LaLi2AgP2 (P-3m1) | PET-OMat-S+D3(BJ) (machine-learned potential) | lowest optical phonon at the zone centre (negative if imaginary): 62.15 cm⁻¹
Cu3Pt (Pm-3m), uniaxial [110] strain of +2% | r²SCAN | lowest optical phonon at the zone centre (negative if imaginary): 132.7 cm⁻¹
Bi2TlAl (I-42d) | PBEsol | lowest optical phonon at the zone centre (negative if imaginary): 12.97 cm⁻¹
Al2CoFe (Fm-3m), under 5 GPa pressure | BEEF-vdW | lowest optical phonon at the zone centre (negative if imaginary): 253.8 cm⁻¹